4H hexagonal silver | RPBE + Boltzmann transport | phonon-limited electrical resistivity along a at 673 K 5.41 μΩ·cm | electron-phonon resistivity at 673 K along [001] 5.27 μΩ·cm | direction-averaged phonon-limited resistivity at 673 K 5.36 μΩ·cm
the gas-phase dissociation GeCl2(OMe) → GeCl(OMe) + Cl | CCSD(T)//ωB97X-D3(BJ) (remark: not checked against measurements) | BDE(0 K) 1.78 eV
H adatom layer on NiAl(110) terminated by both Al and Ni atoms, surface cell area 0.94 nm² | rev-vdW-DF2 | φ (coverage 8.5 nm⁻²) 4.46 eV | mean net charge per adsorbate from Bader analysis, coverage 8.5 per nm² -0.43 e | φ (coverage 10.7 nm⁻²) 4.58 eV | mean net charge per adsorbate from Bader analysis, coverage 10.7 per nm² -0.47 e | φ (coverage 12.8 nm⁻²) 4.63 eV | mean net charge per adsorbate from Bader analysis, coverage 12.8 per nm² -0.48 e
non-crystalline SiO2 with 4.1 surface OH groups per square nanometer, reaction O-[C5H13O2Si]* + HfCp2Me2 → O-Hf(C5H5)2Me* + [C5H13O2Si]Me (HfCp2Me2 = bis(cyclopentadienyl)dimethylhafnium) at a full inhibitor layer of trimethoxy(propyl)silane (bound by Si(nPr)(OMe)3 + H* → SiC5H13O2* + CH4O; 2.8 per nm²), supercell area 1.45 nm², p_gas = 10 Pa | transition-state theory on ωB97M-V//r2SCAN+rVV10 (remark: not checked against measurements; from a constrained structure, not a true saddle; one patch of a glass that a learned potential made; the final products' energy is unknown; the slab has a lower form; with estimated vibrations) | base-10 logarithm of the per-site net rate in s⁻¹ at 150 °C, assuming no competing reactions -30.6 | base-10 logarithm of the per-site net rate in s⁻¹ at 250 °C, assuming no competing reactions -25.1 | base-10 logarithm of the per-site net rate in s⁻¹ at 350 °C, assuming no competing reactions -21.4
AlN (aluminum nitride), vacancy–hydrogen defect pair (Va_N–H_i), in the q = 0 charge state | r²SCAN (remark: such values missed their lab check, which had only other elements) | Al 2p binding-energy shift from the defect-free crystal in the initial-state approximation (average of 2 atoms 1.6 Å from the defect center) 0.41 eV | Al 2p binding-energy shift from the defect-free crystal in the initial-state approximation (average of 2 atoms 2.5 Å from the defect center) 0.36 eV | Al 2p initial-state CLS (binding-energy scale, perfect-crystal reference) of one atom at a distance of 2.7 Å from the defect centre 0.04 eV | Al 2p initial-state CLS (binding-energy scale, perfect-crystal reference) of one atom at a distance of 2.8 Å from the defect centre 0.03 eV | Al 2p binding-energy shift from the defect-free crystal in the initial-state approximation (average of 2 atoms 3.6 Å from the defect center) -0.01 eV
amorphous InGaZnO4 (cooled at 270 K/ps), O atom (bonded to 3 In and 1 Zn; 3.20 Å from the defect) at an O vacancy (charge +2; the missing O was bonded to 3 In; nearest metals In at 2.3 Å, In at 2.5 Å, In at 2.7 Å, In at 3.2 Å and Ga at 3.5 Å) | LAK on r2SCAN geometries (remark: such values missed their lab check; a learned potential made the glass) | ¹⁷O quadrupole coupling constant (C_Q) -2.27 MHz
gaseous RuOI⁺, singlet, cation of: iodooxoruthenium | PBE0-D3(BJ)//ωB97X-D3(BJ) (remark: the triplet is spin-contaminated, so the true gap may differ much; a ground state's spin is unsure) | electronic energy of the triplet state with respect to the singlet state 0.14 eV
a single Mo adatom on monolayer 1T-HfS2, unreacted with the surface | HSE06+D3(BJ)//r2SCAN+rVV10 (remark: the same calculation in r2SCAN+rVV10 missed its lab check) | binding energy relative to the free atom (positive = bound) 3.31 eV
TaN (tantalum nitride) (Fm-3m, no. 225), random substitution of tantalum by aluminum, 2.9 defects per 100 lattice sites, i.e. 6% of the Ta sublattice | GGA-PBEsol (remark: the perfect host distorts too) | Fermi-level DOS per atom 0.30 states/(eV atom)
the gas-phase reaction AlCl2(NHiPr) → AlCl2(NH2) + propene | PBE0-D3(BJ) (remark: not checked against measurements) | one-step activation enthalpy at 298 K 303.7 kJ mol⁻¹ | one-step entropy change on activation at 298 K and 1 bar 1 J/(mol K)
the gas-phase dissociative electron attachment e⁻ + SeH(iPr) → Se(iPr) + H⁻ | ωB97M-V//ωB97X-D3(BJ) (remark: not checked against measurements) | Eth (thermochemical, 0 K) 2.42 eV
H diffusion toward the bulk at the Pd(100) surface, H areal density 1.6 nm⁻², initial state: most stable subsurface site ≤ 2.15 Å deep, final state: most stable site 2.15–4.3 Å deep, no tunneling | BEEF-vdW + harmonic transition-state theory on rescaled rev-vdW-DF2 geometries and vibrations | decadic logarithm of the 200 °C rate coefficient in s⁻¹ 11.0 | decadic logarithm of the 300 °C rate coefficient in s⁻¹ 11.3 | decadic logarithm of the 400 °C rate coefficient in s⁻¹ 11.6
Si2N2O glass, reaction Si-N + H2O → Si-OH + H-N of one molecule with one Si-N bond, one representative bond, d(Si–N) = 1.75 Å, forming ∠Si–N–Si = 109° and 121°, attacked Si bound to 4 N, leaving N to 3 Si | transition-state theory on r2SCAN+rVV10 (remark: not checked against measurements; a learned potential made the glass; the attacked bond doesn't fully break; no tunnelling or back reaction) | log10(A/s⁻¹) at 25 °C (ZPE term included in A) 14.0 | log10 of the rate constant in s⁻¹ from the pre-reaction complex at 400 °C -5.4 | log10 of the reaction rate per bond in s⁻¹ at 400 °C, in equilibrium with the gas at 1 bar -10.8 | log10(A/s⁻¹) at 400 °C (ZPE term included in A) 12.9 | log10 of the rate constant in s⁻¹ from the pre-reaction complex at 900 °C 2.1 | log10 of the reaction rate per bond in s⁻¹ at 900 °C, in equilibrium with the gas at 1 bar -4.1
reaction Ru(C6H6)(chd)* → Ru(cyclo[CCHCHCHCHCH])(chd)* + H* on Ru(10-15), chd: 1,3-cyclohexadiene | harmonic transition-state theory on RPBE//rev-vdW-DF2 | 200 °C forward rate constant, log10(k/s⁻¹) 11.2 | 300 °C forward rate constant, log10(k/s⁻¹) 11.6 | 400 °C forward rate constant, log10(k/s⁻¹) 11.8 | lg(k_rev/s⁻¹) at 300 °C, site-normalised, unit coverages -6.0 | base-10 logarithm of the reactive sticking coefficient at 300 °C 0.0
hydrogenated amorphous SiCN with 21 atomic percent hydrogen (simulated as Si46N32C26H28), reaction Si-C + HF → Si-F + H-C of one molecule with one Si-C bond, at one 2.03 Å bond picked for a low transition state, with the attacked Si bonded to 2 N and 2 C, and the leaving C to 4 Si at angles of 112°, 121° and 131° to the bond, with the molecule beside it, before it reacts | r2SCAN+rVV10 (remark: the glass is a bond-switching model) | Bader charge on the attacked Si atom 2.74 e | net Bader charge on the departing C -2.39 e | Bader charge on the F atom of the molecule -0.80 e | AIM charge on the hydrogen atom being transferred 0.70 e
GaN (gallium nitride), antisite nitrogen on the gallium sublattice (N_Ga), charge +1, spin 1/2, about C3v symmetry, nucleus: Ga with 4 N at 1.95 to 1.97 Å, 5.57 Å from the atom with the most spin | HSE (remark: the isotropic part lacks core polarization) | gallium-69 hyperfine parameter along the principal axis of weakest coupling -2.80 MHz | ⁶⁹Ga principal hyperfine coupling constant (second largest in magnitude) -3.37 MHz | ⁶⁹Ga principal hyperfine coupling constant (largest in magnitude) -3.37 MHz
bare Mo(110) surface, reaction GaMe3 → C3H8Ga* + H* (by C-H scission; GaMe3 = trimethylgallium) at a full inhibitor layer of butanethiol (bound by BuSH → C4H9S* + ½ H2; 5.9 per nm²), less one molecule per cell,, 1.54 nm² supercell | rev-vdW-DF2//r2SCAN+rVV10 (remark: not checked against measurements; the top may be a constrained point on the way into the layer) | transition-state energy referenced to the reactants at infinite separation 0.70 eV | ΔE‡ shift of the TS level by the inhibitor (inhibited − uninhibited, best site on each) 1.89 eV
gas-phase fragmentation [BF(OH)]⁺ → [BF]⁺ + OH | ωB97M-V//ωB97X-D3(BJ) (remark: not checked against measurements) | ΔE of dissociation at 0 K 7.51 eV
the reaction CH3NCH* → CH3NC* + H* on Si-terminated MnP-type RhSi(011) (axes b < a < c) | harmonic transition-state theory on optB88-vdW//rev-vdW-DF2 (remark: the same calculation in rev-vdW-DF2 missed its lab check on barriers) | 200 °C forward rate constant, log10(k/s⁻¹) 1.7 | 300 °C forward rate constant, log10(k/s⁻¹) 3.7 | 400 °C forward rate constant, log10(k/s⁻¹) 5.1 | lg(k_rev/s⁻¹) at 300 °C, site-normalised, unit coverages 7.8
gas-phase reaction TiBr(NMe2)3 → TiBr(NMe2)2 + NMe2 | a collision-limit estimate on CCSD(T)//PBE0-D3(BJ) (remark: not checked against measurements) | upper-limit estimate of log10(k∞ / s⁻¹) at T = 200 °C -18.4 | upper-limit estimate of log10(k∞ / s⁻¹) at T = 300 °C -11.6 | upper-limit estimate of log10(k∞ / s⁻¹) at T = 400 °C -6.8
gas-phase reaction WF(OH)5 → WF(OH)4 + OH | a collision-limit estimate on CCSD(T)//PBE0-D3(BJ) (remark: not checked against measurements) | upper-limit estimate of log10(k∞ / s⁻¹) at T = 200 °C -19.2 | upper-limit estimate of log10(k∞ / s⁻¹) at T = 300 °C -12.8 | upper-limit estimate of log10(k∞ / s⁻¹) at T = 400 °C -8.3
ZnO (zinc oxide), copper–vacancy defect pair (Cu_Zn–Va_Zn), charge -2, spin 1/2, about Cs symmetry, nucleus: Cu with 4 O at 1.82 to 2.08 Å, part of the defect and with the most spin | HSE (remark: transition-metal guests' couplings missed their lab check; much of the isotropic part may be the PAW potential's error; the orbital term is left out, and may be large) | smallest-magnitude principal value of the ⁶³Cu hyperfine tensor -191 MHz | intermediate-magnitude principal value of the ⁶³Cu hyperfine tensor -321 MHz | ⁶³Cu principal hyperfine coupling constant (largest in magnitude) 596 MHz | core spin-polarization contribution to A_iso(⁶³Cu) -227 MHz
c-[C(O)CH2CHCHCHCH2CH2CH]* + O* → c-[C(O)CH2CHCHCHCHCH2CH]* + OH* on Cu(111) | rev-vdW-DF2 (remark: not checked against measurements) | ΔE_rxn (species adsorbed separately) -0.32 eV
ordered Ge0.25Si0.75 (P-4m2, no. 115), nickel atom occupying a germanium lattice site (Ni_Ge), alloy with an ordered atomic arrangement | HSE (remark: less sure for a partly filled d or f shell; this method missed its lab check) | trap level Et − Ev (0/−) 0.62 eV | trap depth Ec − Et (0/−) 0.31 eV
Ge (germanium), titanium substitutional (Ti_Ge), total spin moment of 0 μB in the 0 charge state and 1 μB in the -1 charge state | DD-r2SCAN (remark: such barriers missed their lab check, and real ones can be far lower) | height of the crossing point above the initial-state minimum in the configuration coordinate diagram, electron capture at q = 0 0.58 eV | Marcus barrier height for electron trapping at the defect with charge 0 0.52 eV | Eb,p (classical, CC diagram, q = -1 before capture) 1.27 eV | non-radiative hole-capture barrier by Marcus theory, starting from charge state -1 1.34 eV
surface reaction Al(CH3)3* + TiI4* → Al(CH3)3I* + TiI3* on the Al-terminated γ-TiAl(110) surface | harmonic transition-state theory on optB88-vdW//rev-vdW-DF2 (remark: the same calculation in rev-vdW-DF2 missed its lab check on barriers; the saddle is only one stage's, and another may be higher; DFT didn't follow the whole path) | lg(k_rev/s⁻¹) at 300 °C, site-normalised, unit coverages 3.1
wurtzite Ga0.75Sc0.25N with 4.17% Gd on the cation sublattice, fully relaxed Ga34Sc12Gd2N48 supercell, one special quasi-random structure | r2SCAN+rVV10 | effective CN of N 3.8 | mean interatomic distance from N to its bonded neighbors 1.987 Å
amorphous Ta2O5 with 4.7 OH per nm², reaction [C5H7O2]* + HfCl4 → Cl* + [C5H7O2]HfCl3* at a full inhibitor layer of acetylacetone (enol) (bound by Hacac + OH* → C5H7O2* + H2O; 3.1 per nm²), 1.27 nm² cell, gas at 10 Pa | transition-state theory on HSE06-D3(BJ)//r2SCAN+rVV10 (remark: not checked against measurements; from a constrained structure, not a true saddle; one patch of a glass that a learned potential made; the slab has a lower form; the top may be a constrained point on the way into the layer; with estimated vibrations) | log10 of the first-order rate constant for reaction of the adsorbed species, in s⁻¹, at 250 °C 1.6
O vacancy close to the SiO2/GaN interface for the two polar orientations of GaN, 0.7 Å into amorphous SiO2 from interface 1 (Ga face, (0001), of GaN), site bonded to 2 Ga + 1 Si | r²SCAN (remark: one site in one model; a metastable level in HSE06; the same calculation in HSE06 missed its lab check) | +2/+1 trap level above the GaN valence band edge 1.37 eV | +1/0 trap level above the GaN valence band edge 0.98 eV
non-crystalline Al2O3 carrying 7.2 OH per nm² of surface, B atom (bonded to 3 H, and to O of the surface) of intact adsorbed BH3, adsorbed at an areal density of 0.90/nm² | r2SCAN on r2SCAN+rVV10 geometries (remark: one small patch, and a learned potential made the glass; the surface is metastable, as it has a lower form; a bond of the surface opens) | ground-state partial charge on B from Bader analysis 1.90 e | Bader charge on B in the core-hole state, including the charge of the hole 0.34 e | extra electrons in the adsorbate's Bader volumes with the core hole relative to the ground state (overestimate of charge transfer) 0.37
Si(100)-(2×1) slab fully Cl-capped at the dimers, one Cl per dimer atom, etch step (*Si)2(*SiCl)SiCl + Cl(g) → (*Si)2SiCl2 + *SiCl• (Cl• breaking the Si-Si dimer bond), 1.18 nm² surface cell | r2SCAN+rVV10 | length of the newly formed Si-Cl bond in the product 2.07 Å
In_int inside the layer in free-standing InSe monolayer | r2SCAN+rVV10 (remark: such values missed their lab check) | trap level Et − Ev (2+/+) -0.78 eV | trap depth Ec − Et (2+/+) 2.85 eV | vacuum-aligned ε(+2/+1) -7.04 eV